* interstitial hydrogen in amorphous gallium zinc oxide (Ga:Zn = 1:5), structure 7, 150 atoms per cell: HSE06 (relaxed in HSE06) + transition-state theory with r2SCAN prefactors (remark: a learned potential made the glass; the activation energy is too high, to judge by measurements) log10 of the defect's diffusivity in cm²/s (at 200 °C, Fermi level at the conduction band minimum, with trapping at charge -1) -15.1
* the aqueous cleavage of the Zn-O bond of Zn(OH)(H2O)2-OGa(OH)2(H2O) (a cluster model of an oxide of In, Ga, Zn or Sn, such as IGZO or ITO) by H3PO4, 3 further explicit waters, etchant at 1 mol/L, a path on which the metal first binds the new group: ωB97M-V/C-PCM//B3LYP-D4 (remark: this method missed its lab check; the change with temperature is unreliable; the metal has fewer neighbors than in many solids, so may react far more easily than its film; the metal may hold too few waters; ωB97M-V's barriers on metals are below measured ones; forms with a further bridge, which can be much lower, were left out) log10 of the Eyring rate per bond in s⁻¹ (80 °C, 1 mol/L of etchant) 7.4, log10 of the Eyring rate per bond in s⁻¹ (160 °C, 1 mol/L of etchant) 8.1
* a single Cr adatom at an A step (with a square microfacet) of Ir(111): transition-state theory on RPBE with r2SCAN+rVV10's prefactor (remark: the same calculation in r2SCAN+rVV10 missed its lab check on barriers) rate per path of hopping along the step's foot (25 °C) 160 s⁻¹, rate per path of hopping along the step's foot (100 °C) 21000 s⁻¹, rate per path of hopping along the step's foot (250 °C) 5.7e+06 s⁻¹, rate per path of hopping along the step's foot (400 °C) 1.3e+08 s⁻¹
* α-cristobalite SiO₂(101) surface with 4.9 single silanol groups per nm², band of the Hf-O stretch of OH bonded to Hf (mixed with the motion of the slab's own bonds; Hf-O stretch of O bonded to Hf and Si; 2 modes per cell) at the reacting site after the step O-Hf(C5H5)2Cl* + H2O → O-Hf(C5H5)2(OH)* + HCl (earlier: HfCp2Cl2 binds at O-H and loses Cl as HCl), A_cell = 1.6 nm²: r2SCAN+rVV10 (remark: such values missed their lab check in r2SCAN+rVV10; the product may have lower forms; less sure, as it couples to atoms that were held) harmonic wavenumber of the band's lowest mode 553 cm-1, harmonic wavenumber of the band's highest mode 561 cm-1
* non-crystalline In-Ga oxide of metal composition In:Ga = 1:5, In atom (with a share of the trapped electrons; neighbours O at 2.15, 2.17 and 2.23 Å; nearest metal In at 2.86 Å; 3.82 Å from the defect) at interstitial H (charge -1; as a hydroxyl; nearest metals Ga at 2.5 Å, Ga at 2.6 Å, Ga at 2.8 Å, Ga at 3.0 Å and Ga at 3.2 Å): DFT-r2SCAN (remark: a learned potential made the glass; metals trap two of the electrons, and in HSE06 such forms are almost never as stable as charge +1; includes a lasting rearrangement of the glass) gain of s electrons in the atom's sphere (relative to the same atom without the defect) 0.24
* interstitial Y in OH-containing a-SiO₂ at one OH group per six Si, +1 charge state, average over supercells: r2SCAN+rVV10 on r2SCAN geometries (remark: not checked against measurements; the glass is a bond-switching model; a lower path may be missing; a saddle is unconfirmed) barrier to migrate 10 Å from its lowest site 3.98 eV
* H migration along the fcc Ag Σ11 (113)[11̄0] symmetric tilt GB: DFT-r2SCAN (remark: this method missed its lab check) activation energy including any defect formation (along [1-10]) 0.13 eV, activation energy including any defect formation (along [33-2]) 0.19 eV, activation energy in the easiest direction minus the bulk's -0.05 eV, activation energy in the easiest direction minus the bulk's, plus the segregation energy -0.14 eV
* tetragonal P42/nmc phase of Hf₀.₅Zr₀.₅O₂ with Sr on 3.12% of the cation sublattice, 1.56% of O sites vacant for charge compensation and a further 1.56% vacant without compensation, zero stress, one Zr₁₆Hf₁₅SrO₆₂ special quasirandom structure (SQS): DFT (LDA) (remark: not checked against measurements; the tetragonal cell is distorted, and is tetragonal only on average) shortest edge of the pseudocubic cell 5.045 Å, middle edge of the pseudocubic cell 5.051 Å, longest edge of the pseudocubic cell 5.093 Å